First-principles data

gamma0-lithium zinc orthosilicate was studied in r²SCAN, where its vibrational free energy (50 K) equals 83 meV/atom, its vibrational free energy (100 K) equals 83 meV/atom, its vibrational free energy (200 K) equals 76 meV/atom, its vibrational free energy (298 K) equals 64 meV/atom, its vibrational free energy (600 K) equals -6 meV/atom and its vibrational free energy (1000 K) equals -153 meV/atom.

Al 2p core-level photoemission in AlMo₄V₅ (space group P4/mmm) (reference: aluminium, in space group 225) was studied in r²SCAN, where its binding energy from the Fermi level equals 71.66 eV, its binding energy shift equals -1.04 eV, its initial state part of the shift equals -1.33 eV and its screening part of the shift equals 0.30 eV.